First-principles data

RbBa2Ta3O10 (P4/mmm) | r2SCAN+rVV10 | density 7.28 g/cm³ | energy above competing phases 18 meV/atom | cohesive energy 6.89 eV/atom
CsPO3 (P212121, #19) | r2SCAN+rVV10 | volume 18.1 Å³/atom
Gd2Ir3Pt (R-3m) | r2SCAN | net magnetic moment 2.37 μB/atom
Li3Cr5O8 (Pm, #6) | r2SCAN+U | calculated band gap 0.43 eV
alpha-SnO (P4/nmm) | HSE06 | calculated least direct gap 2.72 eV; vs measured: smallest direct gap = 2.27 eV
KUWO6 (P4/nmm, #129) | r2SCAN+U | density 6.81 g/cm³ | energy above competing phases 37 meV/atom
MnScF6 (C2/m) | r2SCAN+U (remark: the magnetic order is undecided) | net magnetic moment 0.50 μB/atom
Li2AlCrO4 (R-3m, #166) | HSE06 | volume 8.4 Å³/atom
BaMnCuP2 (Cmme) | r2SCAN | volume 20.0 Å³/atom
ScAu4Sn4 (P3m1, #156) | r2SCAN | net magnetic moment 0.00 μB/atom
MnVO3 (P-1) | r2SCAN+U | density 4.82 g/cm³
Ir2Cu5Al8 (P4/mmm) | r2SCAN | density 7.42 g/cm³ | energy above competing phases 85 meV/atom | cohesive energy 4.58 eV/atom | states at Fermi level 0.27 per eV per atom
Fe3NiAs4 (Pmc21) | r2SCAN | formation energy -0.13 eV/atom
Pb2TiTcO6 (Pc, #7) | r2SCAN | largest atomic moment 1.48 μB | magnetisation 0.00 T | lead of parallel spins over the best other order -274 meV per magnetic atom
LiAg2SO4 (I4/mmm, #139) | r2SCAN+D4 | density 5.13 g/cm³ | energy above competing phases 146 meV/atom
Nb6Co16Ge7 (Fm-3m) | r2SCAN | density 9.09 g/cm³ | energy above competing phases 111 meV/atom | cohesive energy 5.09 eV/atom | states at Fermi level 0.44 per eV per atom
Y3Mg4Al2 (P-62m, #189) | PBE | formation energy -0.25 eV/atom
Sc2Co3Al (P63/mmc) | r2SCAN | largest atomic moment 1.63 μB | magnetisation 0.49 T | size of the spin polarisation at Fermi level 48 % | lead of parallel spins over the best other order 6.3 meV per magnetic atom
Li4Ni3Mn3O10 (P-1, #2) | r2SCAN+rVV10 | volume 8.7 Å³/atom
AgAs2O6 (C2/c, #15) | r2SCAN | density 5.91 g/cm³ | energy above competing phases -30 meV/atom | cohesive energy 3.90 eV/atom
Ti5B2C4 (R-3m, #166) | PBE | net magnetic moment 0.00 μB/atom
CaAgP (Pnma, #62) | r2SCAN | density 4.96 g/cm³ | energy above competing phases 12 meV/atom | cohesive energy 3.64 eV/atom
Sb2O3 (C2/m, #12) | PBE | density 4.60 g/cm³ | energy above competing phases 19 meV/atom | cohesive energy 4.22 eV/atom; vs measured: Sb2O3 (phase not stated): density = 5.5 g/cm³, cohesive energy = 4.0547 eV per atom (0 K)
SnGeSe2 (P21/m, #11) | r2SCAN | volume 26.7 Å³/atom